Crystal	Symmetry	experimental value	Method	ρ_calc [g/cc]
trivanadium pentoxide	#2	V3O5 (low-temperature phase, P2/c): density 4.72 g/cm³ (298 K, calculated from X-ray cell)	r²SCAN+U	4.69